{"compound": "(101) face of alpha-cristobalite SiO2 carrying 4.9 hydroxyls per square nanometre as single silanols", "system": "N atom (in C8H26N4Zr; bonded to 2 C and Zr; one of 2 alike) of reacted Zr(NMe2)4 (turned into C8H26N4Zr (with H2 from the slab, on O)), 0.61 nm⁻² coverage", "method": "r²SCAN on r²SCAN+rVV10 geometries", "remark": "other products may be lower", "Bader charge of N (ground state) [e]": -1.29, "Bader charge of N (with the core hole, counting its charge) [e]": -1.20, "adsorbate's gain of Bader electrons with the core hole (which overstates the charge transfer)": 0.13, "range of the initial-state N 1s shifts over the like atoms (highest less lowest) [eV]": 0.30}